Calculated properties

hexagonal Ag<sub>5</sub>Sr (space group P6/mmm, hexagonal), +3% biaxial strain in the (11-20) plane, other dimensions held by HSE06 -> lowest ω<sub>opt</sub>(Γ) (< 0 if imaginary) 43.13 1/cm